Computed values

Q: What does r2SCAN+rVV10 give for PtAu5 (space group Cmmm)?
A: The electronic DOS in a window of about ±0.2 eV centered on the Fermi energy is 0.291 states/eV per atom.

Q: What does r2SCAN give for In4Sn (space group C2/m)?
A: The electronic DOS in a window of about ±0.2 eV centered on the Fermi energy is 0.421 states/eV per atom.